First-principles data

According to r²SCAN, Na5InO4 (space group Pmmn) (element: Na) has an E<sub>bind</sub> (least tightly bound Na atom) of 3.58 eV, a potential vs. Na metal for removing the least tightly bound Na atom of 3.58 V, a volume occupied by the most loosely bound sodium atom of -0.2 Å^3 and a change in total magnetic moment of the cell on removing one Na atom of 1 μ_B.